DFT results

| formula | symmetry | system | functional | remark | result |
|---|---|---|---|---|---|
| Ti3C2 | C2/m, no. 12 | - | DFT-r2SCAN | - | formation energy per atom -0.84 eV atom⁻¹ |
| WMoB | Fmmm | - | DFT-r2SCAN | - | formation energy per atom -0.30 eV atom⁻¹ |
| Li2Ti4O8H | Pc, no. 7 | - | DFT-r2SCAN | - | mass density 3.65 g/cm3; energy of cohesion 5.92 eV atom⁻¹ |
| (12-30) Ni12Y2Sb7 surface | P-6, no. 174 | spin polarization neglected | DFT-r2SCAN | perhaps lowered by a distortion | γ_surf 0.97 J m⁻² |
| Nb36SnSr5O96 | C2, no. 5 | - | DFT-HSE06 | - | theoretical E_gap 2.75 eV |
| (20-23) SnAgEr surface | P6_3mc, no. 186 | - | DFT-r2SCAN | - | γ_surf 1.26 J m⁻² |
| YLa3O6 | R-3, no. 148 | - | DFT-r2SCAN | - | average volume per atom 17.5 Å³/atom |
| LiV2O4 | Fd-3m | - | DFT-r2SCAN | - | modulus of rigidity (G) 68 GPa; Young's modulus 178 GPa |